DFT results

Formula & Functional & Remark & Exchange rate per path for step descent at 25 °C [s⁻¹] & Exchange rate per path for step descent at 100 °C [s⁻¹] & Exchange rate per path for step descent at 250 °C [s⁻¹] & Exchange rate per path for step descent at 400 °C [s⁻¹] \\
\hline
individual Au adatom at the Cu(111) B-step with triangular microfacets & transition-state theory on RPBE with r2SCAN+rVV10's prefactor & the same calculation in r2SCAN+rVV10 missed its lab check on barriers; the prefactor is assumed, and may be tenfold off & 6.5e+07 & 4.6e+08 & 4.4e+09 & 1.5e+10 \\